{"formula": "Ba2Sc2Bi2As", "sg": "I4/mmm, No. 139", "xc": "r2SCAN+rVV10", "Bi 6p orbital occupancy per atom": 4.5, "normalized first moment of the occupied Bi 6p projected density of states about EF [eV]": -2.60, "As 4s orbital occupancy per atom": 1.6, "normalized first moment of the occupied As 4s projected density of states about EF [eV]": -11.56, "As 4p orbital occupancy per atom": 4.3, "normalized first moment of the occupied As 4p projected density of states about EF [eV]": -3.64}
{"formula": "Y2AgZn3Al4", "sg": "P-4m2, No. 115", "xc": "r2SCAN meta-GGA", "Al 3p orbital occupancy per atom": 2.8, "normalized first moment of the occupied Al 3p projected density of states about EF [eV]": -2.99}
{"formula": "K2AuBr7", "sg": "I4/mmm, No. 139", "xc": "r2SCAN+rVV10", "K 3p orbital occupancy per atom": 6.0, "band center ε_3p − E_VBM of occupied K states [eV]": -13.18, "Au 5d orbital occupancy per atom": 9.2, "band center ε_5d − E_VBM of occupied Au states [eV]": -3.95, "Br 4p orbital occupancy per atom": 5.3, "band center ε_4p − E_VBM of occupied Br states [eV]": -1.85}
{"formula": "Li4FeSbPo2O12", "sg": "P1, No. 1", "xc": "r2SCAN meta-GGA", "Fe 3d orbital occupancy per atom": 5.7, "band center ε_3d − E_VBM of occupied Fe states [eV]": -4.11, "Sb 5s orbital occupancy per atom": 0.7, "band center ε_5s − E_VBM of occupied Sb states [eV]": -8.55, "Sb 5p orbital occupancy per atom": 1.1, "band center ε_5p − E_VBM of occupied Sb states [eV]": -5.31}
{"formula": "ZrTa2Te6", "sg": "C2/m, No. 12", "xc": "r2SCAN+rVV10", "Te 5p orbital occupancy per atom": 4.2, "normalized first moment of the occupied Te 5p projected density of states about EF [eV]": -3.20}
{"formula": "Mg30NiVO32", "sg": "P4/mmm, No. 123", "xc": "r2SCAN+U", "Ni 3d orbital occupancy per atom": 8.2, "band center ε_3d − E_VBM of occupied Ni states [eV]": -5.05, "V 3d orbital occupancy per atom": 3.6, "band center ε_3d − E_VBM of occupied V states [eV]": -1.08, "O 2p orbital occupancy per atom": 5.5, "band center ε_2p − E_VBM of occupied O states [eV]": -4.87}
{"formula": "Gd3SbO7", "sg": "Cmcm, No. 63", "xc": "r2SCAN meta-GGA", "Sb 5p orbital occupancy per atom": 1.1, "band center ε_5p − E_VBM of occupied Sb states [eV]": -4.70, "O 2p orbital occupancy per atom": 4.9, "band center ε_2p − E_VBM of occupied O states [eV]": -2.18}
{"formula": "Fe2TiSn", "sg": "P4/mmm, No. 123", "xc": "r2SCAN meta-GGA", "Fe 3d orbital occupancy per atom": 6.7, "normalized first moment of the occupied Fe 3d projected density of states about EF [eV]": -2.62, "Ti 3d orbital occupancy per atom": 3.0, "normalized first moment of the occupied Ti 3d projected density of states about EF [eV]": -1.81, "Sn 5s orbital occupancy per atom": 1.4, "normalized first moment of the occupied Sn 5s projected density of states about EF [eV]": -8.29}
{"formula": "La8Rh5Ir", "sg": "I-4, No. 82", "xc": "r2SCAN meta-GGA", "Ir 5d orbital occupancy per atom": 8.0, "normalized first moment of the occupied Ir 5d projected density of states about EF [eV]": -2.45}
{"formula": "Na3Cu3P2", "sg": "R-3m", "xc": "r2SCAN meta-GGA", "Cu 3d orbital occupancy per atom": 9.8, "band center ε_3d − E_VBM of occupied Cu states [eV]": -2.85, "P 3p orbital occupancy per atom": 4.5, "band center ε_3p − E_VBM of occupied P states [eV]": -2.69}
{"formula": "Ac2Pd2Au", "sg": "Cmmm, No. 65", "xc": "r2SCAN meta-GGA", "Ac 6d orbital occupancy per atom": 2.1, "normalized first moment of the occupied Ac 6d projected density of states about EF [eV]": -2.63, "Ac 5f orbital occupancy per atom": 0.4, "normalized first moment of the occupied Ac 5f projected density of states about EF [eV]": -2.73, "Pd 4d orbital occupancy per atom": 9.2, "normalized first moment of the occupied Pd 4d projected density of states about EF [eV]": -3.24}
{"formula": "Bi3AuSe2", "sg": "P-3m1", "xc": "r2SCAN+rVV10", "Bi 6s orbital occupancy per atom": 1.9, "normalized first moment of the occupied Bi 6s projected density of states about EF [eV]": -10.79, "Bi 6p orbital occupancy per atom": 2.8, "normalized first moment of the occupied Bi 6p projected density of states about EF [eV]": -3.32, "Au 5d orbital occupancy per atom": 9.6, "normalized first moment of the occupied Au 5d projected density of states about EF [eV]": -5.03}
{"formula": "La4AsP2", "sg": "Cmcm, No. 63", "xc": "r2SCAN+rVV10", "La 5d orbital occupancy per atom": 2.1, "La 4f orbital occupancy per atom": 0.1, "normalized first moment of the occupied La 4f projected density of states about EF [eV]": -2.08, "As 4s orbital occupancy per atom": 1.5, "normalized first moment of the occupied As 4s projected density of states about EF [eV]": -10.54, "As 4p orbital occupancy per atom": 3.8}
{"formula": "LiCoInF6", "sg": "P42nm, No. 102", "xc": "r2SCAN+U", "Co 3d orbital occupancy per atom": 7.1, "band center ε_3d − E_VBM of occupied Co states [eV]": -2.01, "In 5s orbital occupancy per atom": 0.4, "band center ε_5s − E_VBM of occupied In states [eV]": -6.34, "In 5p orbital occupancy per atom": 0.5, "band center ε_5p − E_VBM of occupied In states [eV]": -4.77}
{"formula": "MgZn2Ga2", "sg": "I4/mmm, No. 139", "xc": "r2SCAN meta-GGA", "Zn 3d orbital occupancy per atom": 9.9, "normalized first moment of the occupied Zn 3d projected density of states about EF [eV]": -7.81, "Ga 4s orbital occupancy per atom": 1.3, "normalized first moment of the occupied Ga 4s projected density of states about EF [eV]": -6.46, "Ga 4p orbital occupancy per atom": 2.8, "normalized first moment of the occupied Ga 4p projected density of states about EF [eV]": -3.79}
{"formula": "C12H18BBrN3P", "sg": "P-1, No. 2", "xc": "r2SCAN+rVV10", "P 3p orbital occupancy per atom": 2.5, "band center ε_3p − E_VBM of occupied P states [eV]": -4.27, "N 2p orbital occupancy per atom": 3.1, "band center ε_2p − E_VBM of occupied N states [eV]": -4.54, "Br 4p orbital occupancy per atom": 5.0, "band center ε_4p − E_VBM of occupied Br states [eV]": -2.27}
{"formula": "TaNb5Ru4", "sg": "C2/m, No. 12", "xc": "r2SCAN meta-GGA", "Ta 5d orbital occupancy per atom": 3.7, "normalized first moment of the occupied Ta 5d projected density of states about EF [eV]": -3.26, "Nb 4d orbital occupancy per atom": 4.1, "normalized first moment of the occupied Nb 4d projected density of states about EF [eV]": -3.07, "Ru 4d orbital occupancy per atom": 7.2, "normalized first moment of the occupied Ru 4d projected density of states about EF [eV]": -3.50}
{"formula": "SrLaAg10", "sg": "Pmmm, No. 47", "xc": "r2SCAN meta-GGA", "La 5d orbital occupancy per atom": 2.2, "normalized first moment of the occupied La 5d projected density of states about EF [eV]": -2.25, "La 4f orbital occupancy per atom": 0.1, "normalized first moment of the occupied La 4f projected density of states about EF [eV]": -2.40, "Ag 4d orbital occupancy per atom": 9.9, "normalized first moment of the occupied Ag 4d projected density of states about EF [eV]": -4.93}
{"formula": "C22H19CuN3O5S", "sg": "P1, No. 1", "xc": "r2SCAN+rVV10", "C 2p orbital occupancy per atom": 2.7, "band center ε_2p − E_VBM of occupied C states [eV]": -5.34, "O 2p orbital occupancy per atom": 4.8, "band center ε_2p − E_VBM of occupied O states [eV]": -3.68, "S 3p orbital occupancy per atom": 1.5, "band center ε_3p − E_VBM of occupied S states [eV]": -7.05}
{"formula": "TlIn2I3", "sg": "P21/m, No. 11", "xc": "r2SCAN+rVV10", "Tl 6s orbital occupancy per atom": 1.9, "band center ε_6s − E_VBM of occupied Tl states [eV]": -4.59, "Tl 6p orbital occupancy per atom": 1.1, "In 5s orbital occupancy per atom": 1.8, "band center ε_5s − E_VBM of occupied In states [eV]": -2.94, "In 5p orbital occupancy per atom": 1.1}
{"formula": "GeAs2Te4", "sg": "R-3m, No. 166", "xc": "r2SCAN+rVV10", "As 4p orbital occupancy per atom": 3.0, "band center ε_4p − E_VBM of occupied As states [eV]": -4.33, "Te 5s orbital occupancy per atom": 1.8, "band center ε_5s − E_VBM of occupied Te states [eV]": -11.40, "Te 5p orbital occupancy per atom": 4.1, "band center ε_5p − E_VBM of occupied Te states [eV]": -3.04}
{"formula": "Sc2NiAu", "sg": "Fm-3m, No. 225", "xc": "r2SCAN meta-GGA", "Sc 3d orbital occupancy per atom": 1.9, "normalized first moment of the occupied Sc 3d projected density of states about EF [eV]": -2.30, "Ni 3d orbital occupancy per atom": 8.9, "normalized first moment of the occupied Ni 3d projected density of states about EF [eV]": -1.80, "Au 5d orbital occupancy per atom": 9.5, "normalized first moment of the occupied Au 5d projected density of states about EF [eV]": -5.55}
{"formula": "CaPaUS6", "sg": "P-31c, No. 163", "xc": "r2SCAN+rVV10", "S 3p orbital occupancy per atom": 4.5, "band center ε_3p − E_VBM of occupied S states [eV]": -1.97}
{"formula": "Fr2SnTeSe2", "sg": "C2/m, No. 12", "xc": "r2SCAN+rVV10", "Sn 5s orbital occupancy per atom": 1.3, "band center ε_5s − E_VBM of occupied Sn states [eV]": -7.61, "Sn 5p orbital occupancy per atom": 2.1, "Te 5s orbital occupancy per atom": 1.8, "band center ε_5s − E_VBM of occupied Te states [eV]": -9.70, "Te 5p orbital occupancy per atom": 4.8}